{"formula": "antimony substituted for silicon at the coincidence interface between silicon-terminated CoSi₂(111) and tantalum-terminated WC-structured TaN(0001)", "case": "on the most strongly compressed Si site, 0.86 nm²/solute, 7:12 matched surface cells, rotated 10.9°, TaN strained by -2.2%/-2.2%", "xc": "r2SCAN", "remark": "not checked against measurements; an idealized interface, with no sites tried inside the TaN", "segregation energy relative to a substitutional site in bulk CoSi₂ (negative = favorable segregation) [eV]": 0.63}
{"formula": "S substituting on the Co sublattice at the symmetric Σ9 (221)[11̄0] tilt grain boundary in C1 (fluorite) CoSi₂", "case": "solute on the most highly compressed Co site, 1.27 nm² of boundary per solute atom", "xc": "r2SCAN", "remark": "not checked against measurements", "segregation energy relative to a substitutional site in bulk CoSi₂ (negative = favorable segregation) [eV]": 0.55}